DFT results

r²SCAN run on TiAu₂ [I4/mmm], W substitutional on Au, 1/18 substitution finished: density of states within about 0.4 eV of the Fermi level = 0.513 states/eV per atom, spin polarisation near the Fermi level = 13.07 %, net spin moment of the cell = 2.1 μB, largest spin moment on one atom = 0.911 μB
r²SCAN run on PdNb₂S₆ [C2/m], neutral Nb vacancy, 27 atoms per supercell, pure elements as reference (remark: doubtful: it includes the strain energy of another functional's geometry) finished: formation energy = 6.79 eV
r²SCAN run on AuNi3Sn3 [Cm], (010) surface, 6.0 Å film finished: density of states within about 0.2 eV of the Fermi level = 0.629 states/eV per atom
HSE run on MgLa₂ [I4/mmm], Y substitutional on La, 1/18 substitution finished: density of states within about 0.4 eV of the Fermi level = 0.993 states/eV per atom
HSE run on Ga2Al3P5 [I-4m2], Ge substituting for P (site 1 of 3), 1 in 25 finished: calculated widest gap near the Fermi level = 1.740 eV, calculated gap between filled and empty levels = 0.099 eV, largest spin moment on one atom = 0.189 μB
AM05 run on UCo₄B [P6/mmm] (remark: doubtful) finished: density of states within about 0.4 eV of the Fermi level = 1.254 states/eV per atom, spin polarisation near the Fermi level = -30.71 %, largest spin moment on one atom = 1.159 μB
optB86b-vdW run on ZrCu7Al5 [C2], neutral Cu vacancy (site 1 of 3), 26-atom cell finished: density of states within about 0.4 eV of the Fermi level = 0.337 states/eV per atom
r²SCAN run on Ta3Al2 [P4/mbm], (101) surface, 10.8 Å film finished: work function = 3.87 eV
PBEsol+DMFT run on LaCoSi₃ [I4mm] finished: largest lasting moment of a d shell in the paramagnet = 0.060 μB, largest instantaneous moment of a d shell = 1.341 μB
HSE run on KAg₃Te₂ (110) [C2/m], slab thickness = 13.0 Å finished: calculated band gap = 1.52 eV
HSE run on K₄Ta₃NbO₁₂ [Im3̄m] finished: calculated widest gap near the Fermi level = 3.292 eV, calculated gap between filled and empty levels = 3.292 eV
GGA-PBEsol run on Ti2TaNbCo4Al4 [Cm] finished: formation energy = -0.34 eV/atom